DFT results

r2SCAN predicts that Mg2V2O7 in P-1 has a self-trapping energy EST for electrons of 0.83 eV, an electron polaron level below the CBM of 1.78 eV and an electron self-trapping energy at a metal or metalloid site of 0.83 eV.